Within r2SCAN+rVV10, the band of the rock of CH2 bonded to C and N (mixed with the rock of CH3 bonded to C; rock of CH3 bonded to N; the higher in wavenumber of 2 such; one mode per cell) at the reacting site after the step O-H* + Hf(NEtMe)4 → O-Hf(NEtMe)3* + HNEtMe on amorphous SiO2 with 4.1 OH per nm² (1.5 nm² cell) (remark: one small patch, and a learned potential made the glass; the product may have lower forms) is found to have a contribution of the assigned motion to the band of 32 %.